MgAgAu2Zn2 (space group P-3m1) by r2SCAN => total DOS at the Fermi energy calculated with SOC 0.24 per eV per atom
ScZrCoZn (space group F-43m) by r2SCAN => nearest-neighbour bond length d(Sc–Co) 2.82 Å, nearest-neighbour bond length d(Sc–Zn) 2.82 Å, nearest-neighbour bond length d(Zr–Co) 2.82 Å